According to DFT-PBE, RbK₅S₆ (space group Amm2, #38) (remark: without LO-TO splitting) has a highest zone-center phonon of 460 cm-1.
According to Stillinger-Weber (force field), ordered Cd₀.₄Zn₀.₆Se₀.₈Te₀.₂ (space group Imm2, #44) (+1.5% biaxial strain in the (001) plane) has an energy relative to the unstrained cell of 3.363 meV/atom and a mean in-plane stress, positive in tension of 1.374 GPa.
According to DFT-PBEsol, Hf₃Sn₃N₈ (space group Imm2, #44) has a hole mass (harmonic mean over directions) of 0.615 m_e.
At the DFT-PBE level, Ga₂Fe₃Nb₃C₂ (space group P4̄m2, #115) shows a formation energy of -0.12 eV/atom.
At the DFT-r2SCAN level, MoTaN₂ (space group P6̄, #174) (+3% uniaxial strain along [11-20]) shows a density of states within about 0.4 eV of the Fermi level of 0.420 states/eV per atom.
According to MEAM (force field), Co₁₂FeMn₃ (space group P4/mmm, #123) has a shear modulus (Hill average) of 75.30 GPa, a Young's modulus (Hill average) of 200.1 GPa, an elastic constant C11 of 263.5 GPa, an elastic constant C12 of 162.6 GPa, an elastic constant C13 of 159.6 GPa and an elastic constant C33 of 263.2 GPa.
According to DFT-PBE, Sc₂GaAs₃ (space group Cmcm, #63) (at 6 GPa) has a lattice constant a of 4.193 Å, a lattice constant b of 24.17 Å, a lattice constant c of 5.392 Å, a density of 4.672 g/cm³, a mean distance to the nearest neighbour of 2.529 Å and a mean distance from the Sc site to its 5 nearest neighbours of 2.641 Å.
At the DFT-PBEsol level, Ta₃Ge₂Si (space group P3̄m1, #164) shows a calculated band gap of 0.00 eV.
According to MACE-MPA-0 (machine-learned potential), CdPbH₄ (space group P4/mmm, #123) has a volume of 12.8 Å³/atom.
According to PET-OMAD-S (machine-learned potential), ordered SnS₀.₅Se₀.₅ (space group R3̄m, #166) has a volume of 24.9 Å³/atom.
At the PBE+D3(BJ) level, ordered W₀.₇₅Mo₀.₂₅Se₁.₂₅Te₀.₇₅ (space group Pm, #6) (+5.4% shear strain between [010] and [001]) shows an energy relative to the unstrained cell of 4.682 meV/atom and a shear stress of 1.196 GPa.
At the r2SCAN+rVV10 level, Bi₅AsSe₃Te₃ (space group P3m1, #156) shows an elastic constant C44 of 25.02 GPa and a Poisson's ratio (Hill average) of 0.249.
According to rSCAN, titanium nitride fluoride (space group F4̄3m, #216) (on the lattice of HfNF) (remark: without LO-TO splitting) has a highest zone-center phonon of 442 cm-1.
According to GW (G0W0@PBEsol), ZrPN3 (space group Amm2) (on the lattice of TiPN3) has a calculated smallest direct gap of 2.145 eV.
According to PBE+U, AlNiSr₂O₅ (space group Ima2, #46) has a volume of 13.4 Å³/atom.
At the DFT-PBE level, Pb2SnSSe2 (space group Immm) shows a lowest optical phonon at the zone centre (negative if imaginary) of -95.91 cm⁻¹.
At the DFT-PBE level, TaWN2 (space group Pmm2) (+3% biaxial strain in the (010) plane, other dimensions held) shows a lowest optical phonon at the zone centre (negative if imaginary) of 99.53 cm⁻¹.
At the DFT (LDA) level, HfSSe (space group P3m1, #156) (P3m1 order with 38% unlike pairs) (remark: doubtful: the gap is so narrow that the bands may be crossed or inverted) shows a calculated band gap of 0.09 eV.
According to r2SCAN+rVV10, GaBAsP (space group R3m) has a calculated band gap of 0.90 eV.
According to PET-OMAD-S (machine-learned potential), a free-standing 2D crystal of AgP₂BiS₆ (on the lattice of AgP2BiSe6) (remark: doubtful: a control may not isolate what it is meant to, or may not be quite as described) has a lowest optical phonon at the zone centre (negative if imaginary) of 26.75 cm⁻¹.
At the WC level, Ni3Sb (space group P63/mmc) (+0.5% biaxial strain in the (0001) plane) shows a density of states within about 0.2 eV of the Fermi level of 0.795 states/eV per atom.
At the rev-vdW-DF2 level, Tl4Ga4SSe7 (space group Pm) (+3% biaxial strain in the (001) plane) shows a volume of 28.4 Å³/atom.
According to DFT-PBEsol, bismuth manganese trioxide (space group R3, #146) (remark: not the ground state; doubtful) has a largest spin moment on one atom of 3.689 μB. Measurements on BiMnO3 (monoclinic perovskite, C2) find an ordered moment of 3.2 μB (for Mn, 20 K, neutron powder diffraction).
According to DFT-PBE, ordered InP₀.₅As₀.₂₅Sb₀.₂₅ (space group R3m, #160) has a bulk modulus of 49 GPa.